{"compound": "Sc3LuGd4O12", "space_group": "P-1, No. 2", "method": "PBE", "average distance between Lu and its 6 nearest neighbours [Å]": 2.205}
{"compound": "LuLa2Cs3S6", "space_group": "C2/m, No. 12", "method": "PBEsol", "average distance between Lu and its 6 nearest neighbours [Å]": 2.719, "average distance between La and its 6 nearest neighbours [Å]": 2.879}